Simulation summary

Within r2SCAN meta-GGA, an O atom (bonded to 1 In, 1 Ga and 1 Zn; 2.75 Å from the defect) at an O vacancy holding one H (charge -1; as H on metal; the missing O was bonded to 2 In and 1 Zn; nearest metals In at 2.1 Å, In at 2.1 Å, Zn at 2.2 Å, Zn at 2.7 Å and Zn at 3.6 Å) in amorphous InGaZnO4 of low density (4.75 g/cm³) (remark: such values missed their lab check; a learned potential made the glass; metals trap two of the electrons, and in HSE06 such forms are almost never as stable as charge +1) is found to have a ¹⁷O quadrupole coupling C_Q (eQV_zz/h) of -5.35 MHz and an EFG tensor asymmetry of 0.82.